Computed values

1. Sb₂Se₂Te, free-standing 2D crystal, uniaxial strain of +0.75% in the sheet plane, transverse to the shortest primitive vector: HSE06@PBE theoretical band gap 1.19 eV
2. Re₃N (space group P6̄m2, hexagonal), +3% biaxial strain parallel to (112̄0): r2SCAN theoretical band gap 0.00 eV
3. CaCu₂O₄ (space group I4₁/a, tetragonal), -1.5% biaxial strain parallel to (001): PBEsol theoretical band gap 0.63 eV
4. Ti₅Mo₂C₃N₄ (space group Imm2, orthorhombic), +3% biaxial strain parallel to (100): PBEsol theoretical band gap 0.00 eV
5. Hf3Zr2N5 (space group R-3m), +2% biaxial strain in the (0001) plane: r2SCAN theoretical band gap 0.00 eV
6. GaAlAsBi (space group I2₁2₁2₁, orthorhombic): r2SCAN theoretical band gap 0.28 eV
7. cubic hafnium oxide (space group Fm3̄m, cubic): r2SCAN theoretical band gap 4.36 eV; vs measured: HfO2 (phase not stated): band gap 5.68 eV (approximate value)
8. CuAu-ordered AlGaAs₂ (space group P4̄m2, tetragonal): PBEsol+D3 theoretical band gap 1.07 eV